AM05 run on SnCuNi (space group Imma), at p = 4.5 GPa finished: density of states within about 0.2 eV of the Fermi level = 0.573 states/eV per atom
DFT-PBEsol run on Mo3Ta4 (space group I4/mmm), +2% [100] uniaxial strain finished: density of states within about 0.2 eV of the Fermi level = 0.784 states/eV per atom, energy relative to the unstrained cell = 4.496 meV/atom, uniaxial stress, positive in tension = 4.936 GPa
SG4 run on Sn2TiTe2Se4 (space group C2/m), -3% biaxial strain in the (001) plane, other dimensions held finished: density of states within about 0.2 eV of the Fermi level = 0.553 states/eV per atom
vdW-DF2 run on Nb2HfSi2C5 (space group P3m1) finished: density of states within about 0.2 eV of the Fermi level = 0.390 states/eV per atom
BEEF-vdW run on RuTa2Ge2 (space group P4/mbm) finished: density of states within about 0.2 eV of the Fermi level = 0.339 states/eV per atom
AM05 run on IrCr8 (space group I4/mmm), +3% [001] uniaxial strain finished: density of states within about 0.2 eV of the Fermi level = 1.102 states/eV per atom
PBEsol+SOC run on FeW2B2 (space group P4/mbm) finished: density of states within about 0.2 eV of the Fermi level = 0.498 states/eV per atom, largest spin moment on one atom = 1.509 μB, largest orbital moment on one atom, in size = 0.105 μB
rev-vdW-DF2 run on ZrSeTe (space group P3m1), (0001) plane strained biaxially by -2.4% finished: density of states within about 0.2 eV of the Fermi level = 0.309 states/eV per atom, energy relative to the unstrained cell = 11.13 meV/atom, mean in-plane stress, positive in tension = -2.559 GPa
DFT (LDA) run on Pd2CuSn (space group P4/mmm), at 2 GPa finished: density of states within about 0.2 eV of the Fermi level = 0.401 states/eV per atom, mean Fermi velocity = 6.780 10⁵ m/s
N12-SX run on TiK2N2 (space group P-3m1) finished: density of states within about 0.2 eV of the Fermi level = 0.231 states/eV per atom
vdW-DF-cx+U+SOC run on InAg2Gd (space group Fm-3m), +4.5% [110]/[001] shear strain finished: density of states within about 0.2 eV of the Fermi level = 0.360 states/eV per atom, largest spin moment on one atom = 6.883 μB, largest orbital moment on one atom, in size = 0.001 μB
r²SCAN+SOC run on Hg4AgAl3 (space group P4/mmm) finished: density of states within about 0.2 eV of the Fermi level = 0.356 states/eV per atom